compound, symmetry, case, functional, remark, result
rhombohedral Ag2GeTeO6, R3, -, r2SCAN + spin-orbit coupling, "The undoped crystal's own electrons and holes change the coefficient by 10 μV/K or more up to 10¹⁸ per cm³ at 600 K and up to 10¹⁹ at 900 K, and the second set's often at heavier doping and lower temperature too. Those values, of which some even have their sign reversed, hang on the gap, and on giving electrons and holes the same relaxation time. r2SCAN usually makes a gap too narrow. HSE06 gives these bands a gap of 1.97 eV", "undoped Seebeck coefficient (a, 600 K) -544 μV/K; undoped Seebeck coefficient (a, 900 K) -372 μV/K; undoped Seebeck coefficient (c, 600 K) -383 μV/K; undoped Seebeck coefficient (c, 900 K) -269 μV/K"
chalcopyrite magnesium silicon arsenide, -, n-type carriers, r2SCAN + spin-orbit coupling, -, "highest power factor over relaxation time (with a coefficient of at least 100 microvolt per K, 300 K) 2.5 ×10¹⁰ W/(m K² s); highest power factor over relaxation time (with a coefficient of at least 100 microvolt per K, 600 K) 23 ×10¹⁰ W/(m K² s)"
orthorhombic BaTeSe, Imm2, hole transport, HSE06 + spin-orbit coupling, -, Seebeck coefficient at 600 K (doping 1e+18 per cm³) -8 μV/K; Seebeck coefficient at 600 K (doping 1e+19 per cm³) -8 μV/K; Seebeck coefficient at 600 K (doping 1e+20 per cm³) -9 μV/K; Seebeck coefficient at 600 K (doping 1e+21 per cm³) -26 μV/K
hexagonal YSF (yttrium fluorosulfide), P63/mmc, hole transport, HSE06 + spin-orbit coupling, -, highest power factor over relaxation time (300 K) 8.6 ×10¹⁰ W/(m K² s); highest power factor over relaxation time (600 K) 21 ×10¹⁰ W/(m K² s); highest power factor over relaxation time (900 K) 32 ×10¹⁰ W/(m K² s)
trigonal BaMg2P2, P-3m1, -, r2SCAN+rVV10, -, isochoric specific heat at 298 K 0.457 J/(g K)
TiIrZnAl, F-43m, holes, HSE06 + spin-orbit coupling, -, Seebeck coefficient at 600 K (doping 1e+18 per cm³) 620 μV/K; Seebeck coefficient at 600 K (doping 1e+19 per cm³) 510 μV/K; Seebeck coefficient at 600 K (doping 1e+20 per cm³) 319 μV/K; Seebeck coefficient at 600 K (doping 1e+21 per cm³) 165 μV/K
hexagonal DyIr3B2, P6/mmm, -, hybrid DFT (HSE06), -, "undoped Seebeck coefficient (a, 300 K) -5 μV/K; undoped Seebeck coefficient (a, 600 K) -10 μV/K; undoped Seebeck coefficient (a, 900 K) -14 μV/K; undoped Seebeck coefficient (c, 300 K) -7 μV/K; undoped Seebeck coefficient (c, 600 K) -14 μV/K; undoped Seebeck coefficient (c, 900 K) -19 μV/K"
SrSF, Cmce, holes, r2SCAN + spin-orbit coupling, -, highest power factor over relaxation time (300 K) 8.8 ×10¹⁰ W/(m K² s); highest power factor over relaxation time (600 K) 17 ×10¹⁰ W/(m K² s); highest power factor over relaxation time (900 K) 25 ×10¹⁰ W/(m K² s)
monoclinic EuSnF7, P21, at 300 K, DFT (r2SCAN), -, frequency below which heat is carried in 100 nm grains (50%) 74 cm-1; frequency below which heat is carried in 100 nm grains (90%) 409 cm-1
monoclinic BaB2S4, Cc, -, DFT (r2SCAN), signs depend on the cell's orientation, Pockels coefficient (r21) 2.36 pm/V; Pockels coefficient (r62) 2.31 pm/V; Pockels coefficient (r13) 1.71 pm/V; Pockels coefficient (r11) -1.66 pm/V; Pockels coefficient (r51) 1.58 pm/V; Pockels coefficient (r53) -1.56 pm/V
orthorhombic YAsS3, Ama2, -, DFT (r2SCAN), -, refractive indices for light polarised (along a) 2.369; refractive indices for light polarised (along b) 2.444; refractive indices for light polarised (along c) 2.419
Hf2Se3S3, Pm, -, r2SCAN + spin-orbit coupling, "The undoped crystal's own electrons and holes change the coefficient by 10 μV/K or more up to 10¹⁸ per cm³ at 600 K and up to 10¹⁹ at 900 K, and the second set's often at heavier doping and lower temperature too. Those values hang on the gap, and on giving electrons and holes the same relaxation time. r2SCAN usually makes a gap too narrow. HSE06 gives these bands a gap of 1.21 eV", undoped Seebeck coefficient with scattering by density of states (600 K) 276 μV/K; undoped Seebeck coefficient with scattering by density of states (900 K) 161 μV/K